- TaV (Pm-3m): optB88-vdW density of states within about 0.4 eV of the Fermi level 1.534 states/eV per atom
- AuCu3-type YSn3 (#221): DFT-LDA density of states within about 0.4 eV of the Fermi level 0.500 states/eV per atom
- Ti2AlB6 (R-3m): DFT-LDA density of states within about 0.4 eV of the Fermi level 0.174 states/eV per atom, shear modulus (Hill average) 229.9 GPa, Young's modulus (Hill average) 530.8 GPa, highest zone-centre vibration of the computed cell 969.6 cm⁻¹, energy of mixing from TiB2 and AlB2 in the P6/mmm structure 26.80 meV/atom, Poisson's ratio (Hill average) 0.154
- AlB2-type YB2: GGA-PBE density of states within about 0.4 eV of the Fermi level 0.328 states/eV per atom
- orthorhombic LaYRu4Si4 (#65): GGA-PBEsol density of states within about 0.4 eV of the Fermi level 0.506 states/eV per atom, shear modulus (Hill average) 80.65 GPa, Young's modulus (Hill average) 205.5 GPa, highest zone-centre vibration of the computed cell 401.5 cm⁻¹, energy of mixing from LaRu2Si2 and YRu2Si2 in the I4/mmm structure 8.021 meV/atom, Poisson's ratio (Hill average) 0.274
- AlB2-type ZrB2: r²SCAN density of states within about 0.4 eV of the Fermi level 0.095 states/eV per atom
- Cd (Fm-3m): WC (remark: doubtful) density of states within about 0.4 eV of the Fermi level 0.370 states/eV per atom
- rock-salt TiN (Fm-3m): GGA-PBEsol density of states within about 0.4 eV of the Fermi level 0.398 states/eV per atom, shear modulus (Hill average) 187.8 GPa, Young's modulus (Hill average) 466.0 GPa, elastic constant C11 606.5 GPa, elastic constant C12 146.6 GPa, elastic constant C44 163.9 GPa [experiment: shear modulus = 192 GPa (cubic), Young's modulus = 450 GPa (298 K), C11 = 631 GPa (cubic), C12 = 171 GPa (cubic), C44 = 170 GPa (cubic)]